Calculated properties

Q: What does optB86b-vdW on r2SCAN geometries give for Sc solute in TiB2 (titanium diboride) in P6/mmm (rich limits from the elemental reference phases or the onset of spontaneous vacancy formation, neglecting secondary compound phases) (remark: the same calculation in r2SCAN missed its lab check; may not be converged with the cell's size; this route is in doubt)?
A: The equilibrium activation energy for diffusion by the Ti vacancy mechanism, relative to its most stable site (Ti-rich limit) is 11.33 eV and the equilibrium activation energy for diffusion by the Ti vacancy mechanism, relative to its most stable site (B-rich limit) is 8.04 eV.

Q: What does transition-state theory on rev-vdW-DF2//r2SCAN+rVV10 give for the reaction F* + H* → HF(g) (recombinative desorption) at the two atoms of one dimer (Ge-F and Ge-H) on otherwise Cl-terminated Ge(001)-(2×1) (cell cross-section 2.56 nm² parallel to the surface) (remark: r2SCAN+rVV10 missed its lab check on barriers)?
A: The lg(k/s⁻¹) at 300 °C is 0.7, the lg(k/s⁻¹) at 400 °C is 2.5 and the lg(k/s⁻¹) at 500 °C is 3.9.

Task: estimate the r2SCAN+rVV10 result for a single Pt adatom on the uncovered wurtzite ZnO(10-10) surface (remark: the adatom is metastable, as it's lower once it enters or rearranges the surface).
Answer: d_min(adatom–O) at the lowest-energy adsorption site 1.94 Å, zad − z_top(clean) at the lowest-energy site 1.50 Å, Bader charge at the lowest-energy site -0.06 e and size of the adatom's Hirshfeld spin moment at its lowest-energy binding site 0.00 μB

Q: What does r2SCAN on r2SCAN+rVV10 geometries give for an In atom (in C2H6In; bonded to 2 C, and to 4 W of the surface) of the adsorbed product of the step InMe3 → InMe2* + Me* on bare W(110) slab (areal coverage of 0.88 per square nanometer) (remark: the product may have lower forms)?
A: The ground-state Bader charge of In is 0.62 e, the Q_Bader of In (final state, incl. core-hole charge) is 0.64 e and the extra electrons in the adsorbate's Bader volumes with the core hole relative to the ground state (overestimate of charge transfer) is 0.96.

Q: What does RPBE//r2SCAN+rVV10 give for the removal of one surface atom as GaCl3(g) on GaN(10-10) with one OH on each top Ga and one H on each top N, after 6.1 OH per nm² are replaced by Cl (simulation cell with a 0.99 nm² cross-section parallel to the surface) (remark: not checked against measurements; an upper bound)?
A: The minimum removal energy over the sites sampled, any ligands coming from the surface is 3.78 eV.

Q: What does LAK + defect scattering theory give for interstitial O next to a vacancy of Al in Al3Ti in I4/mmm (vacancy on the 4d Al site, in a hole beside the vacant site, D022 structure) (remark: not checked against measurements)?
A: The isotropic average of the dilute-limit defect resistivity per at.% is 26.5 μΩ cm per at.%.

Q: What does PBEsol on HSE06 geometries give for an Ir substitutional on In in bixbyite indium sesquioxide (charge +2, spin 1, on the In site with 6 O at a mean 2.18 Å, about Ci symmetry)?
A: The total spin population on the In atoms is 0.07 electrons, the total spin population on the Ir atoms is 1.04 electrons and the total spin population on the O atoms is 0.90 electrons.

Q: What does r2SCAN+rVV10 give for Hf0.5Zr0.5O2, antipolar o-phase (Pbca), Mg on 3.12% of cation sites, 1.56% of O sites vacant for charge compensation and another 1.56% of O sites vacant without compensation (σ = 0, single SQS configuration, Zr16Hf15MgO62)?
A: The average volume per cation is 33.24 Å^3.

Task: estimate the ωB97M-V/C-PCM//B3LYP-D4 result for Si–O scission (cluster: Si(CH3)F2-OSiH3, model for: low-k OSG, etchant: aq. OH⁻) (associative attack at 1 molar etchant, with 3 more water molecules included explicitly) (remark: this method missed its lab check).
Answer: ΔG‡ at 25 °C (maximum rise in G from the reactants or any prior minimum) 46.3 kJ/mol and common logarithm of the transition-state theory (TST) rate per bond per second in 1 molar etchant at 25 °C 4.7

Q: What does r2SCAN ΔSCF on r2SCAN+rVV10 geometries give for a surface Hf atom (bonded to 6 O, and to N of the adsorbate; 3.1 Å below the adsorbate-free surface's top heavy atom; one of 2 alike) beside intact adsorbed NH on amorphous HfO2 with 6.7 OH per nm² (coverage 0.84 per nm²) (remark: its lab check passed, but had no case like this; one small patch, and a learned potential made the glass; a bond of the surface opens; less sure for a transition metal in a compound)?
A: The EB(Hf 4f7/2) − EB(substrate Hf 4f7/2) is 0.04 eV, the ΔBE_initial(Hf 4f7/2) vs. substrate peak is -0.04 eV and the core-hole screening contribution to the Hf 4f7/2 BE shift relative to the substrate signal is 0.08 eV.

Task: estimate the PBEsol on r2SCAN+rVV10 geometries result for an isolated slab of 6 cation layers cleaved from bulk rutile TiO2 (P42/mnm) along the (110) plane ((2×1) surface supercell, unpassivated, 1 Zn_Ti + 1 V_O per 38 Å², dopants in the top cation layer) (remark: not checked against measurements).
Answer: solution energy (taking up wurtzite ZnO and giving off rutile TiO2) 1.238 eV per Zn and doping-induced change in the vacuum level difference (dopant-side surface minus opposite surface) -0.34 eV

Task: estimate the HSE06 hybrid DFT result for a single vacancy adjacent to a single vacancy in cubic diamond (carbon) (total magnetic moment 1 μB for q = +1 and 2 μB for q = 0) (remark: the spin is unsure; such values missed their lab check).
Answer: emission FWHM at 0 K for electron capture in charge state +1 0.23 eV and emission linewidth at 0 K for hole capture by the 0 charge state 0.20 eV

Task: estimate the rev-vdW-DF2 result for CH3CHCHNCH3 adsorbed on Al/Cu-terminated θ-CuAl2(101).
Answer: q_ads (Bader) -0.75 e, work-function difference between the surface with and without the adsorbate, one adsorbate per 1.41 nm² -0.39 eV and highest unscaled harmonic adsorbate frequency ω_max 3009 cm^-1

Task: estimate the BEEF-vdW + harmonic transition-state theory on rescaled rev-vdW-DF2 geometries and vibrations result for migration of atomic nitrogen into the Ir(211) stepped surface (5.5 at./nm² of adsorbed N (4 per simulation cell), surface-to-subsurface migration of the weakest-bound atom between its most stable sites, final depth up to 2.15 Å, others as surface spectators) (remark: not checked against measurements; metastable, as a structure with two adatoms bonded lies lower).
Answer: base-10 logarithm of the rate constant in s⁻¹ at 200 °C -9.6, base-10 logarithm of the rate constant in s⁻¹ at 300 °C -5.7 and base-10 logarithm of the rate constant in s⁻¹ at 400 °C -3.0

Task: estimate the binary-encounter-Bethe (BEB) theory on G0W0 levels//ωB97X-D3(BJ) result for gaseous TaCl5(PH3) (name: pentachloro(phosphine)tantalum) (remark: not checked against measurements).
Answer: total electron-impact ionization cross section at 12 eV 0.599 Å², total electron-impact ionization cross section at 15 eV 4.07 Å², total electron-impact ionization cross section at 20 eV 10.9 Å², total electron-impact ionization cross section at 30 eV 19.6 Å², total electron-impact ionization cross section at 50 eV 25.9 Å² and total electron-impact ionization cross section at 70 eV 26.8 Å²

Q: What does transition-state theory on r2SCAN+rVV10 give for the reaction Si-O + HBr → Si-Br + H-O of one molecule with one Si-O bond in amorphous SiOCN with 11 at.% H (Si40O40N18C10H14 model) (local geometry of one 1.67 Å bond selected for low product-state energy: target Si linked to 3 O and 1 C, outgoing O to 2 Si with a bridging angle of 153°) (remark: not checked against measurements; the glass is a bond-switching model; rough, as the saddle's unstable mode wasn't resolved; no tunnelling or back reaction)?
A: The log10 of the frequency factor in s⁻¹ at 25 °C, zero-point term included is 11.5, the log10(k/s⁻¹) at 400 °C, with the molecule already next to the bond is -0.2, the log₁₀ k_eff (effective rate per bond in s⁻¹, equilibrium with 1 bar gas, 400 °C) is -3.0, the log10 of the frequency factor in s⁻¹ at 400 °C, zero-point term included is 11.7, the log10(k/s⁻¹) at 900 °C, with the molecule already next to the bond is 4.9 and the log₁₀ k_eff (effective rate per bond in s⁻¹, equilibrium with 1 bar gas, 900 °C) is 0.6.

Q: What does rev-vdW-DF2//r2SCAN+rVV10 give for the reaction O-AlMeCl* + H2O2 → O-AlCl(OMe)* + H2O (oxidant's insertion; following O-H* + AlMe2Cl → O-AlMeCl* + CH4; the grafted Al is bonded to one O and two OH of the surface) on hydroxylated α-Al2O3(0001), with 15.3 bridging OH per nm² (calculated in a cell of 1.37 square nanometers) (remark: not checked against measurements)?
A: The initial-state adsorption energy ΔE_ads (negative if energetically favourable) is -0.78 eV, the net energy change from isolated reactants to isolated products is -4.05 eV, the pre-desorption reaction energy E_rxn (vs. separated reactants) is -4.63 eV and the energy of desorption of the volatile reaction product is 0.58 eV.

Task: estimate the rev-vdW-DF2 result for an ordered monolayer of the silanetriol C7H10O3Si (O-H* + R-Si(OH)3 → O-Si(OH)2R* + H2O, R = benzyl) on α-quartz SiO2(0001) with 9.7 geminal silanols per nm² (4.87 molecules per nm², 2 per cell) (remark: the silanes aren't cross-linked; includes a rearrangement of the surface).
Answer: number of adsorbate–surface bonds averaged over the molecules 1 per molecule and mean bond length between adsorbate Si and surface O 1.67 Å

Task: estimate the HISS result for a Ge dangling bond (backed by two O and one Ge) with added Cl near the interface of GeO2 on Ge(001) (model 2) (1.2 Å into the amorphous GeO2 from interface 1) (remark: one site in one model; the site was built around H, so may be tight; a lower structure may be missing; not checked against measurements).
Answer: detachment energy of chlorine as a free atom, with the charge state staying at 0 3.40 eV, binding energy Eb with respect to a free Cl atom (EF at the Ge VBM, Eb > 0 if bound) 2.65 eV, dissociation energy to release a free Cl atom with the Fermi level at midgap of Ge (positive if bound) 3.11 eV and Cl detachment energy to a free atom (electron chemical potential at the Ge conduction band bottom, positive if bound) 3.13 eV

Q: What does r2SCAN+rVV10 give for a Re substitutional on In in ordered In0.75Al0.25As in P-43m (alloy with an ordered atomic arrangement)?
A: The Bader charge of the Re atom in charge state +2 is 0.57 e, the Bader charge of the Re atom in charge state +1 is 0.51 e and the Bader charge of the Re atom in charge state 0 is 0.43 e.

Task: estimate the ωB97M-V//r2SCAN+rVV10 result for AsH3 adsorbed on Si(111), with one Cl on each top Si atom (coverage 0.87 per nm², intact) (remark: not checked against measurements).
Answer: Ead (negative values indicate attraction to the surface) -0.17 eV

Q: What does r2SCAN+rVV10//rev-vdW-DF2 give for the cleavage of SiH2Cl2* into SiHCl2* and H* on the (111) face of Ni/Si-terminated NiSi predosed with 1.9 Me-amd per square nanometre (1.54 nm² cell, Me-amd: N,N'-dimethylacetamidinate) (remark: the same calculation in rev-vdW-DF2 missed its lab check on clean surfaces' barriers; the barrier may be too high, as the path starts above the reactants' lowest state; the layer rearranges into a higher form than its reference, and a lower one may exist; the search may have missed a lower arrangement of the layer; the saddle is mainly another motion than the bond's breaking; the clean surface's cell may differ in width)?
A: The transition-state destabilization relative to the clean surface, both energies referenced to the gas (positive = less stable) is 0.20 eV.

Task: estimate the r2SCAN meta-GGA result for polar orthorhombic (Pca21) ZrO2 with Ti on 12.5% of the cation sites ((111) film at 0% biaxial strain, one quasi-random Zr28Ti4O64 cell, uniform polarization reversal through the tetragonal structure) (remark: not checked against measurements).
Answer: switching barrier Eb 32.7 meV per formula unit, ΔE between final and initial polarization states, E_final − E_initial, with dopants kept on their original sites 6.1 meV per formula unit and ½ΔP on switching, c-axis component 46.4 μC/cm2

Q: What does LAK with a full core hole on r2SCAN geometries give for an O atom (neighbours Zn at 2.04 Å (which has 4 O), In at 2.07 Å (6 O), In at 2.24 Å (5 O), In at 2.29 Å (5 O); 2.71 Å from the defect) at an O vacancy (charge 0; the missing O was bonded to 3 In; nearest metals In at 1.3 Å, In at 1.9 Å, In at 2.6 Å, In at 3.6 Å and Zn at 3.8 Å) in a-In–Ga–Zn–O with cation ratio In:Ga:Zn = 3:1:2 (1 eV line broadening, absolute energy scale set by the measured peak of ZnO) (remark: not checked against measurements; a learned potential made the glass)?
A: The O K-edge σ_abs at peak 1 of 3 is 0.79 Mb, the σ_peak (O K-edge, 2nd of 3 peaks) is 0.84 Mb and the photoabsorption cross-section σ at the 3rd of 3 O K-edge peaks is 0.45 Mb.

Q: What does binary-encounter-Bethe (BEB) theory on G0W0 levels//ωB97X-D3(BJ) give for gaseous PCl2(OSiMe3) (name: dichloro(trimethylsiloxy)phosphine) (remark: not checked against measurements)?
A: The incident electron energy at maximum ionization cross section is 70 eV.

Task: estimate the LAK on r2SCAN geometries result for a Zn atom (neighbours O at 1.94, 2.00, 2.05, 2.19 and 2.25 Å; nearest metal Ga at 2.75 Å; 4.49 Å from the defect) at an O vacancy (charge +1; the missing O was bonded to 2 Ga and 1 Zn; nearest metals Zn at 1.4 Å, Ga at 2.1 Å, Ga at 2.5 Å, Ga at 2.7 Å and Ga at 3.3 Å) in amorphous oxide of Ga and Zn in the atomic ratio 1:2 (remark: not checked against measurements; a learned potential made the glass; the isotropic part lacks core polarization; this form is never the stable one in HSE06).
Answer: isotropic part of the ⁶⁷Zn hyperfine interaction 10.9 MHz, ⁶⁷Zn hyperfine principal value (smallest in magnitude) 10.1 MHz, ⁶⁷Zn hyperfine tensor eigenvalue of second-largest magnitude 10.5 MHz and largest-magnitude ⁶⁷Zn A-tensor principal component 12.1 MHz

Q: What does DFT (PBEsol) give for KTaO3 perovskite ((110) film, -2% biaxial strain, Amm2, pseudocubic a ≤ b, single domain at 0 K, fixed strain) (remark: the same calculation in r2SCAN+rVV10 missed its lab check; functionals disagree on whether it's polar; seems to include a switch that may be irreversible; the cell is polar, so this may be a frozen ferroelectric's response; the soft mode is very sensitive to the pseudopotentials)?
A: The large-signal εr (E ⊥ film plane, ±1 MV/cm) is 226, the out-of-plane induced polarization at 1 MV/cm (stiffer sense) is 14.93 μC/cm2 and the electrostatic energy density stored at 1 MV/cm in the dielectrically stiffer direction along the film normal is 4.83 J/cm³.

Task: estimate the G0W0@ωB97X-D3(BJ)//ωB97X-D3(BJ) result for gaseous SiCl2(OSiMe3) (name: dichloro(trimethylsiloxo)silicon) (remark: not checked against measurements).
Answer: EB of occupied level 7 (numbered from the HOMO, degenerate levels grouped) 12.9 eV, EB of occupied level 8 (numbered from the HOMO, degenerate levels grouped) 12.9 eV, EB of occupied level 9 (numbered from the HOMO, degenerate levels grouped) 13.4 eV, EB of occupied level 10 (numbered from the HOMO, degenerate levels grouped) 13.6 eV, EB of occupied level 11 (numbered from the HOMO, degenerate levels grouped) 13.9 eV and EB of occupied level 12 (numbered from the HOMO, degenerate levels grouped) 14.3 eV

Q: What does rev-vdW-DF2 give for Al(CH3)2 adsorbed on the mixed aluminum/iridium-terminated (110) face of IrAl already covered with 9.8 fluorine atoms per square nanometer (1.02 nm² of surface per periodic cell) (remark: this method missed its lab check on clean surfaces; the surface itself rearranges; an adsorbed state may be short-lived; the layer has a lower arrangement that the search missed; the search may have missed a lower arrangement of the layer; may include a further rebuilding of the surface; it binds differently on the clean surface)?
A: The change in adsorption energy relative to the clean surface (positive = weaker binding) is -1.03 eV.

Q: What does RPBE give for a single N adatom on bare W-terminated WC(0001) (remark: not checked against measurements)?
A: The Eb of the adatom relative to the free atom (negative = bound) is -6.684 eV.

Q: What does DFT (PBEsol) give for the band of the Si-O stretch of OH bonded to Si (the higher in wavenumber of 2 such; one mode per cell) on 4H-SiC(0001) with 1 ML of OH atop the surface Si atoms (cell covering 1.0 square nanometres) (remark: an idealized termination)?
A: The harmonic vibrational frequency is 919 cm^-1.

Task: estimate the RPBE result for CoSi2 (cobalt disilicide) in Fm-3m (fluorite, sheared on the (110) plane in the [1-10] direction, all other stresses relaxed to zero) (remark: the same calculation in r2SCAN missed its lab check; in r2SCAN an instability sets in before the peak).
Answer: ideal shear strength (ISS) taken as the first peak in true stress 24.1 GPa